| compound | symmetry | case | theory | remark | result |
|---|---|---|---|---|---|
| gaseous InMe2(O2CH) | - | name: (formato)dimethylindium | ωB97X-D3(BJ) | - | ZPE 2.594 eV |
| InGaZnO₄ in a low-density amorphous state at 5.53 g/cm³ | - | O atom (bonded to 3 In; 2.68 Å from the defect) at an O vacancy holding one H (charge +1; as H on metal; the missing O was bonded to 3 In and 1 Ga; nearest metals Ga at 1.9 Å, In at 2.5 Å, In at 2.5 Å, In at 2.6 Å and Ga at 3.3 Å) | HSE06 on r2SCAN geometries | such values missed their lab check; a learned potential made the glass | ¹⁷O NMR quadrupolar coupling parameter C_Q 3.38 MHz |
| gaseous BH2(NEt2) | - | name: (diethylamino)borane | CCSD(T)//ωB97X-D3(BJ) | not checked against measurements | IE_ad 8.98 eV |
| the reaction star-C4* → CCC* + C* on Si-terminated C54-TiSi2(111) | - | star-C4: three bare carbon atoms around a fourth | rev-vdW-DF2 | this method missed its lab check; the surface itself rearranges | E_a from the adsorbed reactant 0.99 eV |
| amorphous indium gallium zinc oxide with an atomic ratio of In:Ga:Zn = 2:1:1 | - | In atom (neighbours O at 2.06, 2.16, 2.17 and 2.21 Å; H at 1.78 Å; nearest metal Zn at 3.09 Å; 1.78 Å from the defect) at interstitial H (charge -1; as H on metal; nearest metals In at 1.8 Å, In at 2.3 Å, Zn at 2.4 Å, Zn at 3.0 Å and Zn at 3.1 Å) | HSE06 on r2SCAN geometries | such values missed their lab check, which had only other elements; a learned potential made the glass; usually not the lowest form at this charge | ¹¹⁵In C_Q 209 MHz; asymmetry parameter η of the electric field gradient tensor 0.70 |
| dissociation of adsorbed CH₃CH₂CH₃ into adsorbed CH₃CH₂CH₂ and H on Mo(110) | - | - | harmonic transition-state theory on optB88-vdW//rev-vdW-DF2 | the same calculation in rev-vdW-DF2 missed its lab check on barriers | 200 °C forward rate constant, log10(k/s⁻¹) 4.3; 300 °C forward rate constant, log10(k/s⁻¹) 5.6; 400 °C forward rate constant, log10(k/s⁻¹) 6.5; 300 °C reverse rate constant per site at unit coverages, log10(k/s⁻¹) 0.8; log10 of the reactive sticking coefficient at 300 °C -5.9 |
| corundum (alumina) | - | O self-interstitial, charge +1, C1 symmetry, local vibrational mode: the only one, mainly a stretch of O-O | PBEsol at r2SCAN's lattice | its lab check passed, but had no case like this | harmonic vibrational wavenumber 1081 1/cm |
| amorphous indium gallium zinc oxide with an atomic ratio of In:Ga:Zn = 1:1:4 | - | In atom (neighbours O at 2.06, 2.14, 2.15, 2.16 and 2.36 Å; nearest metal Zn at 2.99 Å; 5.03 Å from the defect) at an O vacancy (charge +1; the missing O was bonded to 4 Zn; nearest metals Zn at 1.9 Å, Zn at 2.1 Å, Zn at 2.3 Å, Zn at 3.1 Å and In at 3.5 Å) | LAK on r2SCAN geometries | a learned potential made the glass; this form is never the stable one in HSE06 | s contribution to the local spin moment in the PAW sphere 0.002 electrons; l = 1 projected spin population in the atom's PAW augmentation sphere 0.001 electrons; on-site d spin population (PAW sphere) 0.000 electrons |
| interstitial H in amorphous In-Ga-Zn oxide (In:Ga:Zn = 1:1:2) | - | 162-atom sample no. 3, Fermi level at the conduction band minimum, against ½H2 | DFT-HSE06 | a learned potential made the glass; not checked against measurements; includes a lasting rearrangement of the glass | E_form at the most stable site (OH beside 2 trapped e⁻, q = -1) 0.57 eV |
| Li₂RhIn | F4̄3m | structure optimized with r2SCAN | r2SCAN with spin–orbit coupling | - | ρ₀λ figure of merit in the constant-mean-free-path approximation 10.7 ×10⁻¹⁶ Ω m² |
| monoclinic hafnium oxide | - | Ba atom occupying a Hf lattice site, global-minimum configuration found for each charge state | DD-r2SCAN | not checked against measurements | minimum eigenvalue of the elastic dipole tensor P(q = -2), electron chemical potential at the VBM (positive for a defect that expands the host) 16.8 eV; elastic dipole P_mid (intermediate eigenvalue, positive for outward expansion of the crystal), charge -2, E_F = VBM 27.6 eV; most positive principal value of the elastic dipole tensor for charge state -2, Fermi level pinned at the VBM (positive for an expansive defect) 38.8 eV |
| intermediate local minimum on the gas-phase silylation path from PtCl₂(CO)₂ + SiH₄ to Pt(SiH₃)Cl(CO)₂ + HCl | - | singlet, with only the breaking Pt–Cl and forming Pt–Si bonds present among the reacting bonds | PBE0-D3(BJ)//ωB97X-D3(BJ) | not checked against measurements | 298 K enthalpy referenced to the isolated reactants 43.9 kJ/mol |
| amorphous indium gallium zinc oxide with an atomic ratio of In:Ga:Zn = 3:1:1 | - | O atom (bonded to 1 In, 1 Ga and 1 Zn; 3.72 Å from the defect) at an O vacancy holding one H (charge -1; as H on metal; the missing O was bonded to 2 In and 1 Zn; nearest metals In at 1.6 Å, In at 2.1 Å, In at 2.2 Å, Zn at 2.6 Å and Zn at 3.1 Å) | DFT-r2SCAN | not checked against measurements; a learned potential made the glass; it may ionize in a larger cell; metals trap two of the electrons, and in HSE06 such forms are almost never as stable as charge +1; without the cell's charged background, about 0.2 eV higher per unit of positive charge; with the core hole its sign may differ | O 1s binding energy shift in the initial-state approximation, relative to the O mean in the pristine film -0.49 eV; ΔE_B(O 1s, initial state) with respect to the same site in the defect-free cell 0.01 eV |
| cobalt disilicide (CoSi₂) | Fm3̄m | Sn atom occupying a Si lattice site | RPBE | not checked against measurements | formation energy relative to the most stable Sn site in the extreme Co-rich limit, where a native defect has zero formation energy 0.00 eV; formation energy relative to the most stable Sn site in the extreme Si-rich limit, where a native defect has zero formation energy 0.00 eV; relative formation energy of Sn (most stable site = 0) at chemical potentials midway between the two limits 0.00 eV |
| V–Ru pair (neutral atoms, isolated) | - | lowest potential curve found, separated-atom asymptote set to zero | scalar-relativistic Hartree-Fock | not checked against measurements | pair potential V(r) at r = 0.6 Å 959.6 eV; pair potential V(r) at r = 0.7 Å 531.9 eV; pair potential V(r) at r = 0.8 Å 297.6 eV; pair potential V(r) at r = 0.9 Å 172.3 eV; pair potential V(r) at r = 1 Å 102.7 eV; pair potential V(r) at r = 1.1 Å 62.21 eV |
| polar orthorhombic (Pca21) Hf0.5Zr0.5O2 with Gd on 3.12% of the cation sites, Ga on 3.12% of the cation sites and compensating vacancies on 1.56% of the O sites | - | stress-free, one quasi-random Hf15Zr15GdGaO63 cell, lowest unconstrained path found for polarization reversal in 32 formula units | DFT (LDA) | not checked against measurements | polarization switching barrier 29.0 meV per formula unit |
| uncovered (110) face of tungsten | - | N atom (bonded to 2 C and Hf, and to W of the surface; one of 3 alike) of intact adsorbed Hf(NMe2)4, coverage = 0.88/nm2 | RPBE ΔSCF on r2SCAN+rVV10 geometries | its lab check passed, but had no case like this; at best metastable, as a reacted form is lower | N 1s core-level binding energy relative to E_F (calibrated against one experimental peak) 398.74 eV |
| unsupported 5-cation-layer (111) slab cleaved from ferroelectric o-Hf₀.₅Zr₀.₅O₂ (Pca21) | - | c-axis polarization, plane-by-plane Hf/Zr alternation, 1×2 surface supercell, 1 extra O²⁻ on the positive surface and as many missing from the negative surface per 91 Å² | r2SCAN+rVV10 | not checked against measurements | longitudinal surface stress along the 7.14 Å edge of the surface cell (negative if compressive) 4.13 N/m; transverse surface stress (90° to the 7.14 Å cell axis, tensile > 0) 3.75 N/m; surface shear stress magnitude along the 7.14 Å cell vector 0.72 N/m |
| oxygen-deficient Al-doped rutile TiO₂ (2 Ti-site Al and 1 O vacancy in 16 f.u.) | - | lowest-energy configuration found, (110) film epitaxially strained to RuO₂, space group Cm, axes of the ideal rutile cell with a ≤ b | DFT (LDA) | not checked against measurements; the rutile cell can't hold a distortion that may lower it; for one orientation of the dopants; undoped rutile TiO2 comes out much too soft; includes local shifts around the defects | average a-axis polar displacement of titanium atoms 0.041 Å; average polar displacement of Ti along b 0.041 Å; site-averaged Ti polar displacement δ_c 0.099 Å |
| MeSO3H adsorbed on Si(100)-(2×1), with one Cl on each dimer atom | - | molecular adsorption, coverage 0.85 nm⁻² | r2SCAN+rVV10 | not checked against measurements | adsorption energy (negative if bound) -0.32 eV |
| molybdenum disilicide (MoSi₂) | I4/mmm | isolated 0.78 nm thick (001) slab, 6-atomic-layer slab, both surfaces Si-terminated, unrelaxed spacing of 1.29 Å to the subsurface Mo layer, ordered N adlayer (9.7 atoms/nm²) on the top surface, T = 300 K, transport along [010] | RPBE on rescaled r2SCAN geometries | not checked against measurements | conductance per unit width in the ballistic limit 5.21 G₀/nm; area-specific ballistic conductance G_bal/A 0.511 ×10¹⁵ S/m²; area-normalized ballistic conductance relative to bulk 4.58; conductivity relative to bulk at the same constant relaxation time 2.52 |
| gas-phase reaction C2H6 → 2 CH3 | - | - | a collision-limit estimate on CCSD(T)//PBE0-D3(BJ) with Lindemann falloff | not checked against measurements | log10 of an upper bound on the rate constant in s⁻¹ at 300 °C, in 100 Pa of N₂ -16.8 |
| H abstraction from adsorbed BH₂OC(CH₃)(CHC(CH₃)(O)), giving BHOC(CH₃)(CHC(CH₃)(O))* + H*, on Cu(111) | - | - | RPBE//rev-vdW-DF2 | not checked against measurements | reaction energy for separately adsorbed reactants and products 0.38 eV |
| otherwise clean In₀.₅Ga₀.₅P(110) surface | - | reaction CH3* + H* → CH4(g) (recombinative desorption) at two bonded surface atoms (Ga-CH3 and P-H), A = 1.36 nm² per surface cell | HSE06-D3(BJ)//r2SCAN+rVV10 | not checked against measurements; one random arrangement of the alloy | ΔE_rxn (separated products) 0.15 eV; energy of reaction to the adsorbed products (desorption not included) -0.07 eV; E_des (product) 0.22 eV |